DFT results

1. Pd3CuSn2 (P4/mmm): HSE12s minimum optical phonon frequency ω_min at the Γ point (imaginary modes negative) 47.53 1/cm
2. magnesium germanium phosphide (I-42d): HSE12 computed direct gap E_g,dir 2.342 eV [experimental value: MgGeP2 (sphalerite, F-43m): band gap 2.0 eV]
3. FrPtH (Cmcm): optB88-vdW computed VBM–CBM gap 0.5 eV
4. RuIn3 (P42/mnm), +2.4% [110] uniaxial strain: DFT (PBEsol) (remark: without LO-TO splitting) highest optical phonon frequency at Γ 247 1/cm
5. In4NAs2Sb (I-4): M05-2X computed direct gap E_g,dir 1.914 eV
6. La2NiPtZn (Cm): DFT (PBEsol) D(E) averaged from about 0.4 eV below to about 0.4 eV above E_F 0.759 states/eV per atom, maximum zone-centre phonon frequency ω_max of the modelled cell 183.4 1/cm, E_mix (ref. La2Ni2Zn and La2Pt2Zn, both Immm) -5.915 meV/atom
7. ZrAlSb2 (Amm2): HSE06 hybrid DFT D(E) averaged from about 0.2 eV below to about 0.2 eV above E_F 0.238 states/eV per atom, average band velocity magnitude at E_F 7.937 10⁵ m/s
8. KRbCa2AsSb (P4mm): PET-OMAD-S (machine-learned potential) volume 36 Å³ per atom